According to PBE0-D3(BJ)/SMD//B3LYP-D4, the aqueous cleavage of the Si-O bond of Si(OH)2-O in the ring Si(OH)2O(SiH2O)3 (a cluster model of SiO2) by HF with H3PO4 (3 further explicit waters, etchant at 1 mol/L, its parts already together, associative path) (remark: this method missed its lab check) has a Gibbs energy of the reactant complex relative to the separated reactants (25 °C) of 13.8 kJ/mol, a Gibbs energy of the first transition state relative to the separated reactants (Si-F forms and H transfer, 25 °C) of 59.9 kJ/mol, a Gibbs energy of the intermediate relative to the separated reactants (adduct, 25 °C) of 44.4 kJ/mol and a Gibbs energy of the product complex relative to the separated reactants (25 °C) of 7.5 kJ/mol.
At the ωB97M-V/SMD//B3LYP-D4 level, the breaking of the Zr-O bond in a cluster model of ZrO<sub>2</sub>, Zr(OH)<sub>3</sub>-OZr(OH)<sub>3</sub>, on reaction with HF in the aqueous phase (6 further explicit waters, etchant at 1 mol/L, a path on which the metal first binds the new group) (remark: this method missed its lab check; includes the metal's uptake of water; the metal may hold too few waters; forms with a further bridge, which can be much lower, were left out) shows a Gibbs energy of the reactant complex relative to the separated reactants (25 °C) of -113.0 kJ/mol, a Gibbs energy of the first transition state relative to the separated reactants (Zr-F forms, 25 °C) of -82.8 kJ/mol, a Gibbs energy of the first intermediate relative to the separated reactants (with the bond whole and a new group other than water on the metal, 25 °C) of -138.5 kJ/mol, a Gibbs energy of the second transition state relative to the separated reactants (2 H transfers, 25 °C) of -108.2 kJ/mol, a Gibbs energy of the second intermediate relative to the separated reactants (with the bond whole and a new group other than water on the metal, 25 °C) of -140.1 kJ/mol and a Gibbs energy of the third transition state relative to the separated reactants (2 H transfers, 25 °C) of -93.8 kJ/mol.